Formula  Theory  Result
pseudomorphic W on bare WC(0001), ending in W  r2SCAN+rVV10  minimum principal in-plane strain of the film relative to its bulk bcc (110) plane (tension positive) -8.0 %; most tensile principal misfit strain, measured from its own bcc (110) (compression negative) 12.6 %; in-plane misfit strain with respect to fcc (111) of the same atomic volume (positive in tension) 3.2 %
pseudomorphic Ti on Ta(110)  r2SCAN+rVV10  lower principal misfit strain (positive if stretched) (against its own hcp (0001)) -8.1 %; higher principal misfit strain (positive if stretched) (against its own hcp (0001)) 12.5 %; coherency strain relative to bcc (110) with the same volume per atom (tensile positive) 1.3 %
Fe on Cu(111) in pseudomorphic registry  r2SCAN+rVV10  minimum principal in-plane strain of the film relative to its bulk bcc (110) plane (tension positive) -11.8 %; most tensile principal misfit strain, measured from its own bcc (110) (compression negative) 8.0 %; in-plane misfit strain with respect to fcc (111) of the same atomic volume (positive in tension) -1.0 %
V on Pt(111) in pseudomorphic registry  r2SCAN+rVV10  minimum principal in-plane strain of the film relative to its bulk bcc (110) plane (tension positive) -6.7 %; most tensile principal misfit strain, measured from its own bcc (110) (compression negative) 14.3 %; in-plane misfit strain with respect to fcc (111) of the same atomic volume (positive in tension) 4.7 %
pseudomorphic Zn on Ta(110)  r2SCAN+rVV10  lower principal misfit strain (positive if stretched) (against its own hcp (0001)) 3.7 %; higher principal misfit strain (positive if stretched) (against its own hcp (0001)) 27.0 %; coherency strain relative to bcc (110) with the same volume per atom (tensile positive) 7.9 %
Nb on Pt(111) in pseudomorphic registry  r2SCAN+rVV10  minimum principal in-plane strain of the film relative to its bulk bcc (110) plane (tension positive) -15.7 %; most tensile principal misfit strain, measured from its own bcc (110) (compression negative) 3.2 %; in-plane misfit strain with respect to fcc (111) of the same atomic volume (positive in tension) -5.4 %
Mo on Rh(111) in pseudomorphic registry  r2SCAN+rVV10  minimum principal in-plane strain of the film relative to its bulk bcc (110) plane (tension positive) -14.8 %; most tensile principal misfit strain, measured from its own bcc (110) (compression negative) 4.4 %; in-plane misfit strain with respect to fcc (111) of the same atomic volume (positive in tension) -4.3 %
molybdenum film strained to the in-plane lattice constant of monolayer WSe$_2$  r2SCAN+rVV10  minimum principal in-plane strain of the film relative to its bulk bcc (110) plane (tension positive) 5.0 %; most tensile principal misfit strain, measured from its own bcc (110) (compression negative) 28.6 %; in-plane misfit strain with respect to fcc (111) of the same atomic volume (positive in tension) 17.8 %
Al on Ta(110) in pseudomorphic registry  r2SCAN+rVV10  lower principal misfit strain (positive if stretched) (against its own fcc (111)) -4.7 %; higher principal misfit strain (positive if stretched) (against its own fcc (111)) 16.8 %; coherency strain relative to bcc (110) with the same volume per atom (tensile positive) 4.0 %